DFT results

Q: What does optB88-vdW//rev-vdW-DF2 give for N2 adsorbed on Ru(0001) precovered with 1.9 (MeCp) per nm² (1.59 nm² cell) (remark: the same calculation in rev-vdW-DF2 missed its lab check on clean surfaces)?
A: The adsorption energy (negative if bound) is -0.83 eV.

Task: estimate the PBEsol on HSE06 geometries result for a Ge-for-Al substitution neighboring a Ge-for-Al substitution (Ge(Al)–Ge(Al)) in w-aluminum nitride (charge +1, spin 1/2, about Cs symmetry, nucleus: N with 2 Ge at 1.82 to 2.20 Å and 2 Al at 1.87 Å, 2.2 Å from the atom with the most spin) (remark: this charge is never the stable one).
Answer: isotropic ¹⁴N hyperfine coupling a 102 MHz, axial ¹⁴N hyperfine coupling b (A∥ = a + 2b) 8.24 MHz, quadrupole coupling eQVzz/h of ¹⁴N 1.48 MHz and net spin on the atom (in its Voronoi cell) 0.199 electrons

Q: What does r²SCAN give for Zn2SnO4 (P4122) with Mo on 6.25% of the Sn sites (7.7×10²⁰ cm⁻³) (periodic array of neutral dopants, at the undoped r2SCAN lattice, site symmetry 2) (remark: not checked against measurements)?
A: The mean nearest-neighbor distance of Mo is 2.051 Å, the shortest nearest-neighbor distance of Mo is 1.972 Å, the longest nearest-neighbor distance of Mo is 2.100 Å, the displacement of Mo from the lattice site is 0.01 Å, the magnetic moment per dopant is 2 μB and the mean nearest-neighbor distance of the replaced atom in the undoped host is 2.076 Å.

Task: estimate the r²SCAN result for Ag3Sn in Pmmn, No. 59 (D0a structure, axes b < c < a, in tension along [001], other stresses relaxed) (remark: past the first instability in r2SCAN).
Answer: true tensile stress (at 17.5% tensile strain) 4.87 GPa, true tensile stress (at 20% tensile strain) 4.90 GPa, true tensile stress (at 22.5% tensile strain) 4.88 GPa, true tensile stress (at 25% tensile strain) 4.84 GPa and true tensile stress (at 27.5% tensile strain) 4.72 GPa

Task: estimate the ωB97X-D3(BJ) result for the transition state of the gas-phase reaction Hf(CH3O)(MeCp)2(CH3) + HOSiH2OSiH2OH → Hf(OSiH2OSiH2OH)(CH3O)(MeCp)(CH3) + MeCpH (singlet path, step 1 of 2; path: direct proton transfer from the second OH; second reactant: a molecular model of a pair of neighbouring silanols; surface modeled: silica; MeCpH: 1-methylcyclopentadiene).
Answer: magnitude of the imaginary frequency 1205 cm-1, Hf-O distance (additional bond between the two reactants) 2.21 Å, Hf-O Mayer bond order (additional bond between the two reactants) 0.49, C-H distance (additional bond between the two reactants) 1.92 Å, C-H Mayer bond order (additional bond between the two reactants) 0.13 and total Hirshfeld charge on the first reactant's atoms -0.02 e

Q: What does detailed balance with unit sticking on RPBE//rev-vdW-DF2 give for the Si-terminated HfSi(210) slab with SiCl2 adsorbed (bulk axes b < c < a) (remark: the same calculation in rev-vdW-DF2 missed its lab check on binding energies)?
A: The log10 of the desorption rate constant in s⁻¹ (200 °C) is -0.1, the log10 of the desorption rate constant in s⁻¹ (300 °C) is 2.8 and the log10 of the desorption rate constant in s⁻¹ (400 °C) is 4.8.

Q: What does r2SCAN+rVV10 give for a metal-ferroelectric-metal stack of (001)-oriented P4mm BaTiO3 and Cr(001) electrodes at zero bias (16 cation planes thick, ending in TiO2 below and BaO above, bcc Cr strained to fit the film, abrupt single-domain model, polarized away from the top interface, planes counted from the interface that the polarization points away from) (remark: not checked against measurements)?
A: The density of states at the Fermi level in cation plane 7 is 0.0032 per eV per cation, the density of states at the Fermi level in cation plane 8 is 0.19 per eV per cation, the density of states at the Fermi level in cation plane 9 is 0.0023 per eV per cation, the density of states at the Fermi level in cation plane 10 is 0.17 per eV per cation, the density of states at the Fermi level in cation plane 11 is 0.0022 per eV per cation and the density of states at the Fermi level in cation plane 12 is 0.19 per eV per cation.

Task: estimate the B3LYP-D4/C-PCM with no outer waters result for [WCl5(H2O)]− in water (octahedral, triplet) (remark: a species may have a lower form).
Answer: highest harmonic wavenumber 3779 cm-1